According to ωB97M-V//ωB97X-D3(BJ), gaseous SnCl2(OiPr) (name: dichloro(isopropoxo)tin) (remark: not checked against measurements; the ion is at best metastable) has an adiabatic ionization energy of 8.09 eV.

According to HSE06 on r²SCAN+rVV10 geometries, an isolated slab with 6 metal-atom layers built from bulk P21/c HfO2 in the (001) orientation (1 HF adsorbed on each surface per 26 Å² cell) (remark: not checked against measurements; sensitive to the arrangement of H; the k-mesh can miss a band edge) has an ionisation energy (mean of both faces) of 8.69 eV, an electron affinity (mean of both faces) of 2.86 eV and a computed band gap (counting any surface states) of 5.83 eV.

According to rev-vdW-DF2, COOH on Si-terminated tetragonal WSi2(112) has a shortest bond from adsorbate O to surface Si of 1.74 Å, a shortest bond from adsorbate C to surface W of 2.23 Å, a shortest bond from adsorbate C to surface Si of 2.29 Å, a longest O-C bond length within the adsorbate of 1.33 Å and a O-H bond length within the adsorbate of 1.01 Å.

According to LAK + Boltzmann transport with a constant relaxation time, Be2Re in P63/mmc, No. 194 (r2SCAN-relaxed structure) (remark: the same calculation in r2SCAN missed its lab check on Hall coefficients for a constant mean free path) has an ordinary weak-field Hall coefficient at 295 K (negative if electron-like) (field along a) of 0.192 ×10⁻¹⁰ m³/C, an ordinary weak-field Hall coefficient at 295 K (negative if electron-like) (field along c) of -2.00 ×10⁻¹⁰ m³/C and an ordinary weak-field Hall coefficient at 295 K (negative if electron-like) (averaged over directions) of -0.540 ×10⁻¹⁰ m³/C.

At the r²SCAN-D4//ωB97X-D3(BJ) level, the electron-attachment-induced fragmentation of vapor-phase NH2OH into HONH⁻ and neutral H (parent molecule: hydroxylamine) (remark: not checked against measurements) shows a thermochemical threshold energy at 0 K of 3.50 eV.

According to PBE0-D3(BJ)//ωB97X-D3(BJ), the gas-phase dissociative ionization e⁻ + Ge(OH)(OtBu) → Ge(OtBu)⁺ + OH + 2 e⁻ (remark: not checked against measurements) has a thermochemical threshold energy at 0 K of 10.58 eV.

At the rev-vdW-DF2 level, solid GeF4 (molecular crystal, space group I-43m, 1 formula unit per primitive cell) shows a mean Ge-F bond length of 1.715 Å, a shortest intermolecular Ge-F contact of 3.03 Å and a shortest intermolecular F-F contact of 2.95 Å.

At the transition-state theory on optB88-vdW//r²SCAN+rVV10 (no better than guessing on published processes) level, the initial uptake of MoO2Cl2 after the inhibitor pivalic acid (100 Pa; a layer with a one-molecule gap in each cell wherever it stays) on bare Mo(110) surface relative to amorphous SiO2 with 4.1 OH nm⁻² (precursor partial pressure 10 Pa) (remark: r2SCAN+rVV10 missed its lab check on sticking probabilities; first steps on ideal surfaces, not a film's selectivity; one patch of a glass that a learned potential made; the slab has a lower form; this approach missed its lab check on selectivity) shows a log10 of the uptake rate on Mo(110) over that on SiO2 (250 °C) of 5.0.

At the HSE06-D3(BJ)//r²SCAN+rVV10 level, the reaction N-H* + Hf(OtBu)4 → N-Hf(OtBu)3* + tBuOH (Hf(OtBu)4 = tetrakis(tert-butoxo)hafnium) on AlN(0001) with every outermost Al atom capped, 75% by NH2 and 25% by NH3 (1.00 nm² of surface per supercell) (remark: r2SCAN+rVV10 missed its lab check on barriers; crowded by its periodic images; the polar slab has an unscreened field) shows an activation barrier (from the adsorbed state) of 1.19 eV and a transition-state energy (relative to the separated reactants) of 0.03 eV.

At the DFT-HSE06 level, interstitial H near the interface of SiO2 on the polar faces of 4H-SiC (1.0 Å into the 4H-SiC from interface 1, the Si face, (0001), of 4H-SiC against SiO2, bonded to 1 C + 1 Si at charge +1, bonded to 3 Si at charge -1) (remark: one site in one model; its depth differs with its charge; this method missed its lab check) shows an effective correlation energy U (charge 0) of -1.24 eV.

According to r²SCAN-D4//ωB97X-D3(BJ), the reaction GeF3(g) → GeF2(g) + F(g) (remark: not checked against measurements) has a bond dissociation energy at 0 K of 3.05 eV.

At the DD-r²SCAN level, a complex of oxygen incorporated on the carbon sublattice and hydrogen at an interstitial site in 4H-SiC (lowest-energy structure taken separately for each charge) (remark: not checked against measurements) shows a lowest principal value of the elastic dipole (positive if it expands the crystal) (charge +1, Fermi level at the valence band top) of -4.0 eV, a middle principal value of the elastic dipole (positive if it expands the crystal) (charge +1, Fermi level at the valence band top) of 0.0 eV and a highest principal value of the elastic dipole (positive if it expands the crystal) (charge +1, Fermi level at the valence band top) of 18.7 eV.

At the RPBE//rev-vdW-DF2 level, the dissociation of adsorbed RuOF into adsorbed RuF and O on O-precovered Ru(0001) (3.9 O atoms per nm²) (slab area 1.02 × 10⁻¹⁴ cm² per cell) shows an activation barrier from the adsorbed reactant of 0.32 eV, a reverse activation barrier from the separately adsorbed products of 0.54 eV and an energy of the transition state less that on the clean surface, both relative to the gas of 0.76 eV.

At the HSE06+rVV10 on r²SCAN+rVV10 geometries level, one W atom on free-standing monolayer 1H-MoSe2 with O in place of one Se of the upper face (remark: not checked against measurements; the top is a crossing of two electronic states; a trap on the path costs more to leave; from below, a trap on the path costs more to leave) shows a barrier to pass through the sheet from where it lands (from above) of 1.04 eV and a barrier to pass through the sheet from where it lands (from below) of 0.15 eV.

At the scalar-relativistic CCSD(T) level, the titanium–silver neutral-atom pair in isolation (lowest-lying state found, central collision (b = 0), energy in the centre-of-mass frame) (remark: not checked against measurements) shows a distance of closest approach (at 1 eV) of 1.989 Å, a distance of closest approach (at 3 eV) of 1.836 Å, a distance of closest approach (at 10 eV) of 1.581 Å, a distance of closest approach (at 30 eV) of 1.329 Å, a distance of closest approach (at 100 eV) of 1.052 Å and a distance of closest approach (at 300 eV) of 0.817 Å.

At the r²SCAN+rVV10//rev-vdW-DF2 level, the surface reaction CH3NH2_ads → CH3_ads + NH2_ads on NbSi2(10-12), Si termination (remark: the same calculation in rev-vdW-DF2 missed its lab check) shows an energy of the transition state relative to the gas-phase reactant of 0.43 eV.

According to ωB97M-V//ωB97X-D3(BJ), the gas-phase dissociation SiCl2(NMe2)⁻ → SiCl(NMe2)⁻ + Cl (remark: not checked against measurements) has a dissociation energy at 0 K of 4.83 eV.

According to optB88-vdW//rev-vdW-DF2, Al(CH3CH(CH2)CH3)F2 on the Al-terminated Al3Ti(110) surface (remark: the same calculation in rev-vdW-DF2 missed its lab check on binding energies) has a harmonic free energy of adsorption at 10 Pa (200 °C) of -0.66 eV, a harmonic free energy of adsorption at 10 Pa (300 °C) of -0.38 eV and a harmonic free energy of adsorption at 10 Pa (400 °C) of -0.10 eV.

At the DFT-r2SCAN level, an In atom (bonded to 6 O; 2.89 Å from the defect) at interstitial H (charge -1; as H on metal; nearest metals In at 1.8 Å, In at 2.0 Å, In at 2.9 Å, In at 3.0 Å and Ga at 3.0 Å) in amorphous In-Ga-Zn oxide (In:Ga:Zn = 4:1:1) (remark: not checked against measurements; a learned potential made the glass; usually not the lowest form at this charge; without the cell's charged background, about 0.2 eV higher per unit of positive charge; with the core hole its sign may differ) shows an initial-state In 1s binding-energy shift (relative to its element's mean in the defect-free film) of 0.13 eV and an initial-state In 1s binding-energy shift (relative to the same atom without the defect) of 0.11 eV.

According to one-shot HSE06 on r²SCAN+rVV10 orbitals and geometries, a free-standing (110) slab of polar orthorhombic (Pca21) ZrO2 with 8 cation layers (polar c axis, 3 O replaced with F (2 F per O) on each face of a 37 Å² surface cell) (remark: not checked against measurements; it may have no barrier to the lower form; only metastable; the k-mesh can miss a band edge) has an electron affinity (from the bulk band edge, face with the higher vacuum level) of 4.77 eV and an electron affinity (from the bulk band edge, face with the lower vacuum level) of 4.65 eV.

According to rev-vdW-DF2 on r²SCAN+rVV10 geometries, the reaction Si-Si + H2 → Si-H + H-Si of one molecule with one Si-Si bond in a-Si:H (10% H, H12Si108 cell) (one site selected for a low TS, d(Si–Si) = 2.37 Å, neighbors: 4 Si (attacked atom), 4 Si (leaving atom), angles to the bond at the leaving atom = 84°, 121°, 131°) (remark: not checked against measurements; a learned potential made the glass; some cells of the glass have a lower form) has an energy of the molecule beside the bond before it reacts (relative to the free gas and the empty glass) of 0.25 eV.

At the optB88-vdW//rev-vdW-DF2 level, CH3NCH2* on Si-terminated PtSi(011) (setting with b < a < c) (remark: the same calculation in rev-vdW-DF2 missed its lab check) shows an adsorption energy (negative if bound) of -1.97 eV and a formation energy (against CH4(g), NH3(g) and H2(g)) of 1.08 eV.

At the a mean-field microkinetic model on rev-vdW-DF2 (worse than guessing on published processes) level, Ir(EtCp)(CO)2/NH3 thermal ALD of Ir on Ir(111) with an additional H2 pulse at the end of each cycle (doses: 10 Pa for 2 s then 100 Pa for 10 s then 100 Pa for 10 s, with 5 s purges) (remark: this model missed its lab check; the precursor already loosens a ligand as it lands; the model has no sink for the precursor's carbon, so any that stays limits growth; self-limited growth, with solid C favoured; growth that counts as self-limited may still rise with the dose) shows a net Ir growth per cycle (300 °C) of 1.3 atoms/nm².

At the LAK on r²SCAN geometries level, InGaZnO4:Sn (R3m) at a doping concentration of 4.9×10²⁰ cm⁻³ (4% of In replaced) (host crystal with unmixed Ga and Zn layers at its undoped r2SCAN lattice constants, regularly spaced neutral dopants, without spin-orbit effects) (remark: not checked against measurements) shows a dopant scattering potential for electrons (rms matrix element times cell volume, between states 0.50 Å⁻¹ apart and 0.80 eV from the band edge) of 77 eV Å³.

According to ωB97M-V/SMD//B3LYP-D4, Si–Si scission by HF2⁻(aq) at SiF-Si in the Si(100) cluster model (dimer backbond, H-terminated Si9 cage) (microsolvated by 3 extra waters, 1 mol/L etchant, associative route) (remark: this method missed its lab check) has an electronic energy of the product complex relative to the separated reactants of -165.5 kJ/mol.

At the rev-vdW-DF2 with HSE06 band edges level, C on Ge's site in GeSi3 in P-4m2 (an ordered alloy, with the pure elements as reservoirs) (remark: not checked against measurements) shows a formation energy with Fermi level in mid gap of 1.10 eV and a most stable charge with Fermi level in mid gap of 0.00 e.

According to r²SCAN-D4//ωB97X-D3(BJ), the gas-phase dissociative electron attachment e⁻ + In(NEtMe)2 → In(NEtMe)⁻ + NEtMe (remark: not checked against measurements) has a thermochemical threshold energy at 0 K of 0.42 eV.

At the r²SCAN on r²SCAN+rVV10 geometries level, the reaction Si-OH + H2 → Si-H + H2O of one molecule with one Si-OH bond in amorphous SiO2 network averaging 1/6 OH group per Si atom (model stoichiometry Si36O75H6) (at one 1.6 Å bond selected for low product energy, attacked Si coordinated by 4 O, leaving O by 1 H and 1 Si, Si–O–H angle 118°) (remark: the same calculation in r2SCAN+rVV10 missed its lab check on reaction energies; the glass is a bond-switching model) shows a reaction energy (from the free gas and the empty glass, with the by-product removed to the gas, negative if favourable) of 0.93 eV.

According to DFT-r2SCAN, a near-interface N dangling bond back-bonded to three Al atoms in Al2O3/Al0.25Ga0.75N(0001) (1.1 Å into the Al0.25Ga0.75N from interface 2, the N face, (000-1), of Al0.25Ga0.75N against Al2O3, total charge 0, reaction: N• + H2 → N-H + H) (remark: one path at one site in one model; the H2 is bound to the site; the released atom ends up bonded, not free; a doubtful saddle; no saddle lies above both ends; not checked against measurements) has a reverse barrier of 0.66 eV.

According to DFT-PBEsol, randomly placed O atoms on C sites in TiC in Fm-3m (12.0 per 100 lattice sites, or 24% of the C sites) has a root-mean-square displacement of the atoms from their lattice sites of 0.05 Å and a largest principal strain against the perfect crystal at equal volume (in any cell, uncertain by up to 2 points) of 0.1 %.

At the LDA on r²SCAN+rVV10 geometries level, a metal–ferroelectric–metal stack (P4mm PbZr0.5Ti0.5O3 (001) film, RuO2 (101) electrodes with O termination, short-circuited) (11 cation planes thick, ending in PbO, ordered alloy, rutile RuO2 strained to fit the film, single domain) (remark: the same calculation in r2SCAN+rVV10 missed its lab check; the electrode is strained by up to 5.5%; an interface reacted; includes any change in the interface's bonding) shows a change in the electron barrier on polarization switching (pointing away from the electrode minus toward it) of 0.74 eV.

According to DFT (LDA), Be-doped rock-salt MgO (4 Be replacing Mg in 16 formula units) (one quasi-random cell, (001) film clamped to the lattice of NbN, space group P1, pseudocubic axes a ≤ b) (remark: not checked against measurements; the rock-salt cell is far from its ideal form; includes local shifts around the defects) has a mean polar displacement of Mg along a of 0.103 Å, a mean polar displacement of Mg along b of 0.062 Å, a mean polar displacement of Mg along c of 0.008 Å and an ionic polarization from formal charges of 27.0 μC/cm².